First-principles data

Within r2SCAN+rVV10, a parallel-plate capacitor of wurtzite-type Al<sub>0.67</sub>Sc<sub>0.33</sub>N(0001) with both Al(111) plates grounded (8 cation planes thick, ordered alloy with zigzag chains of the rarer cation, fcc Al strained to fit the film, abrupt single-domain model, with 1/3 F added for each outermost cation at its top interface, polarized toward the top interface, at the interface that the polarization points toward) (remark: not checked against measurements; an electrode reconstructed) is found to have a distance from the film's outermost cations to the electrode's first plane of 3.15 Å, a buckling of the electrode's first plane of 0.24 Å, a Bader charge of the nearer half of the electrode of 0.07 e/nm², a mean Bader charge of the film's outermost F of -0.98 e, a mean Bader charge of the film's outermost N of -2.24 e and a greatest height of the film's F beyond its outermost cations of 1.49 Å.
a parallel-plate capacitor of wurtzite-type Al<sub>0.67</sub>Sc<sub>0.33</sub>N(0001) with both Pt(110) plates grounded (8 cation planes thick, ordered alloy with zigzag chains of the rarer cation, fcc Pt strained to fit the film, abrupt single-domain model, at the interface that the polarization points toward) was studied in r2SCAN+rVV10 (remark: not checked against measurements; the electrode is strained by up to 6.5%), where its distance from the film's outermost cations to the electrode's first plane equals 2.09 Å, its buckling of the electrode's first plane equals 0.42 Å, its Bader charge of the nearer half of the electrode equals -5.49 e/nm², its mean Bader charge of the film's outermost N equals -2.14 e and its greatest height of the film's N beyond its outermost cations equals -0.47 Å.
tetragonal-phase (P4mm) PbTiO<sub>3</sub>(001) with SrO-terminated SrRuO<sub>3</sub>(001) top and bottom contacts shorted together (17 cation planes thick, ending in TiO2, at -1% biaxial strain, cubic perovskite SrRuO3 strained to fit the film, abrupt single-domain model, at the interface that the polarization points away from) was studied in r2SCAN+rVV10 (remark: not checked against measurements), where its distance from the film's outermost cations to the electrode's first plane equals 2.08 Å, its buckling of the electrode's first plane equals 0.22 Å, its Bader charge of the nearer half of the electrode equals 2.29 e/nm², its mean Bader charge of the film's outermost O equals -1.28 e and its greatest height of the film's O beyond its outermost cations equals 0.23 Å.
Within r2SCAN+rVV10, a shorted capacitor of wurtzite Zn0.67Mg0.33O (0001) between Ir(111) electrodes (8 cation planes thick, ordered alloy with zigzag chains of the rarer cation, fcc Ir strained to fit the film, abrupt single-domain model, at the interface that the polarization points toward) (remark: not checked against measurements) is found to have a distance from the film's outermost cations to the electrode's first plane of 2.43 Å, a buckling of the electrode's first plane of 0.08 Å, a Bader charge of the nearer half of the electrode of -2.58 e/nm², a mean Bader charge of the film's outermost O of -1.39 e and a greatest height of the film's O beyond its outermost cations of -0.69 Å.
Within r2SCAN+rVV10, a polar Pca2_1 Hf<sub>0.5</sub>Zr<sub>0.5</sub>O<sub>2</sub>(001) slab between the (111) faces of two iridium electrodes shorted together (8 cation planes thick, ordered alloy, fcc Ir strained to fit the film, abrupt single-domain model, polarization counted from cubic fluorite, at the interface that the polarization points away from) (remark: not checked against measurements; the electrode is strained by up to 6.7%) is found to have a distance from the film's outermost cations to the electrode's first plane of 3.04 Å, a buckling of the electrode's first plane of 0.99 Å, a Bader charge of the nearer half of the electrode of 1.05 e/nm², a mean Bader charge of the film's outermost O of -1.12 e and a greatest height of the film's O beyond its outermost cations of 1.26 Å.
a shorted capacitor of polar (Pca21) Hf0.5Zr0.5O2 (001) between W(110) electrodes (8 cation planes thick, ordered alloy, bcc W strained to fit the film, abrupt single-domain model, polarization counted from cubic fluorite, with 1/2 F added for each outermost cation at its top interface, polarized away from the top interface, at the interface that the polarization points toward) was studied in r2SCAN+rVV10 (remark: not checked against measurements), where its distance from the film's outermost cations to the electrode's first plane equals 2.54 Å, its buckling of the electrode's first plane equals 0.34 Å, its Bader charge of the nearer half of the electrode equals -0.06 e/nm², its mean Bader charge of the film's outermost O equals -1.26 e and its greatest height of the film's O beyond its outermost cations equals 0.88 Å.
a wurtzite Al<sub>0.67</sub>Sc<sub>0.33</sub>N(0001) film sandwiched between Ti-terminated TiN(111) electrodes under short-circuit conditions (8 cation planes thick, ordered alloy with zigzag chains of the rarer cation, at +1% biaxial strain, rock-salt TiN strained to fit the film, abrupt single-domain model, at the interface that the polarization points away from) was studied in r2SCAN+rVV10 (remark: not checked against measurements), where its distance from the film's outermost cations to the electrode's first plane equals 2.44 Å, its buckling of the electrode's first plane equals 0.09 Å, its Bader charge of the nearer half of the electrode equals 5.78 e/nm², its mean Bader charge of the film's outermost N equals -2.18 e and its greatest height of the film's N beyond its outermost cations equals 0.84 Å.
a polar Pca2_1 Hf<sub>0.5</sub>Zr<sub>0.5</sub>O<sub>2</sub>(111) slab between the (0001) faces of two ruthenium electrodes shorted together (6 cation planes thick, ordered alloy, hcp Ru strained to fit the film, abrupt single-domain model, polarization counted from cubic fluorite, with 1/2 F added for each outermost cation at its top interface, polarized toward the top interface, at the interface that the polarization points away from) was studied in r2SCAN+rVV10 (remark: not checked against measurements), where its distance from the film's outermost cations to the electrode's first plane equals 2.90 Å, its buckling of the electrode's first plane equals 0.15 Å, its Bader charge of the nearer half of the electrode equals 1.43 e/nm², its mean Bader charge of the film's outermost O equals -1.24 e and its greatest height of the film's O beyond its outermost cations equals 0.99 Å.
Within r2SCAN+rVV10, a shorted capacitor of polar (Pca21) Hf0.5Zr0.5O2 (001) between Mo(110) electrodes (8 cation planes thick, ordered alloy, bcc Mo strained to fit the film, abrupt single-domain model, polarization counted from cubic fluorite, with 1/2 N added for each outermost cation at its top interface, polarized toward the top interface, at the interface that the polarization points toward) (remark: not checked against measurements) is found to have a distance from the film's outermost cations to the electrode's first plane of 2.70 Å, a buckling of the electrode's first plane of 0.66 Å, a Bader charge of the nearer half of the electrode of 4.19 e/nm², a mean Bader charge of the film's outermost N of -1.44 e, a mean Bader charge of the film's outermost O of -1.27 e and a greatest height of the film's N beyond its outermost cations of 1.51 Å.
a wurtzite Zn<sub>0.67</sub>Mg<sub>0.33</sub>O(0001) film sandwiched between N-terminated TaN(111) electrodes under short-circuit conditions (single-domain film 8 cation planes thick, atomically sharp contacts, less abundant cation ordered in zigzag chains, rock-salt TaN strained to match the film, interface at the head of the polarization vector) was studied in r2SCAN+rVV10 (remark: not checked against measurements; an electrode reconstructed), where its distance from the film's outermost cations to the electrode's first plane equals 2.03 Å, its buckling of the electrode's first plane equals 0.05 Å, its Bader charge of the nearer half of the electrode equals -2.68 e/nm², its mean Bader charge of the film's outermost O equals -1.41 e and its greatest height of the film's O beyond its outermost cations equals -0.63 Å.
a shorted capacitor of wurtzite Al0.67Sc0.33N (0001) between Al-ended RuAl(001) electrodes (8 cation planes thick, ordered alloy with zigzag chains of the rarer cation, CsCl-type RuAl strained to fit the film, abrupt single-domain model, at the interface that the polarization points toward) was studied in r2SCAN+rVV10 (remark: not checked against measurements; the electrode is strained by up to 5.5%), where its distance from the film's outermost cations to the electrode's first plane equals 2.48 Å, its buckling of the electrode's first plane equals 0.17 Å, its Bader charge of the nearer half of the electrode equals -1.76 e/nm², its mean Bader charge of the film's outermost N equals -2.24 e and its greatest height of the film's N beyond its outermost cations equals -0.34 Å.
a tetragonal P4mm PbTiO<sub>3</sub>(001) ferroelectric capacitor with Cr(001) electrodes under short-circuit boundary conditions (17 cation planes thick, ending in TiO2, bcc Cr strained to fit the film, abrupt single-domain model, at the interface that the polarization points away from) was studied in r2SCAN+rVV10 (remark: not checked against measurements), where its distance from the film's outermost cations to the electrode's first plane equals 2.19 Å, its buckling of the electrode's first plane equals 0.00 Å, its Bader charge of the nearer half of the electrode equals 3.96 e/nm², its mean Bader charge of the film's outermost O equals -1.23 e and its greatest height of the film's O beyond its outermost cations equals 0.32 Å.
a (001)-oriented ferroelectric BaTiO<sub>3</sub> film (P4mm) sandwiched between short-circuited TiN(001) electrodes (17 cation planes thick, ending in BaO, rock-salt TiN strained to fit the film, abrupt single-domain model, at the interface that the polarization points toward) was studied in r2SCAN+rVV10 (remark: not checked against measurements; the electrode is strained by up to 6.1%), where its distance from the film's outermost cations to the electrode's first plane equals 2.91 Å, its buckling of the electrode's first plane equals 0.36 Å, its Bader charge of the nearer half of the electrode equals -0.94 e/nm², its mean Bader charge of the film's outermost O equals -1.26 e and its greatest height of the film's O beyond its outermost cations equals -0.04 Å.
Within r2SCAN+rVV10, a wurtzite Ga<sub>0.67</sub>Sc<sub>0.33</sub>N(0001) film sandwiched between Ti-terminated TiN(111) electrodes under short-circuit conditions (8 cation planes thick, ordered alloy with zigzag chains of the rarer cation, rock-salt TiN strained to fit the film, single domain, at the interface that the polarization points toward) (remark: not checked against measurements; an interface reacted; the film reconstructed here) is found to have a distance from the film's outermost cations to the electrode's first plane of 2.55 Å, a buckling of the electrode's first plane of 0.02 Å, a Bader charge of the nearer half of the electrode of 11.63 e/nm², a mean Bader charge of the film's outermost N of -1.66 e and a greatest height of the film's N beyond its outermost cations of 1.39 Å.
Within r2SCAN+rVV10, a shorted capacitor of polar (Pca21) Hf0.5Zr0.5O2 (001) between Cu(110) electrodes (8 cation planes thick, ordered alloy, fcc Cu strained to fit the film, abrupt single-domain model, polarization counted from cubic fluorite, at the interface that the polarization points away from) (remark: not checked against measurements) is found to have a distance from the film's outermost cations to the electrode's first plane of 2.66 Å, a buckling of the electrode's first plane of 0.31 Å, a Bader charge of the nearer half of the electrode of 2.38 e/nm², a mean Bader charge of the film's outermost O of -1.25 e and a greatest height of the film's O beyond its outermost cations of 1.29 Å.
an MFM capacitor at 0 V (ferroelectric: Pca21 HfO<sub>2</sub> (111), both electrodes: Rh (111)) (6 cation planes thick, fcc Rh strained to fit the film, abrupt single-domain model, polarization counted from cubic fluorite, at the interface that the polarization points away from) was studied in r2SCAN+rVV10 (remark: not checked against measurements), where its distance from the film's outermost cations to the electrode's first plane equals 2.89 Å, its buckling of the electrode's first plane equals 0.12 Å, its Bader charge of the nearer half of the electrode equals 0.91 e/nm², its mean Bader charge of the film's outermost O equals -1.22 e and its greatest height of the film's O beyond its outermost cations equals 0.99 Å.